Computed values

With r2SCAN, we obtain for monoclinic CrLuO4 (C2/c) a mean distance from the Cr site to its 4 nearest neighbours of 1.723 Å.
With r2SCAN, we obtain for monoclinic LaCrO4 (lanthanum chromate(V)) (C2/c) a mean distance from the Cr site to its 4 nearest neighbours of 1.717 Å.
Calculations on monoclinic CrRbSe2 (C2/c) with PBEsol yield a mean distance from the Cr site to its 4 nearest neighbours of 2.313 Å.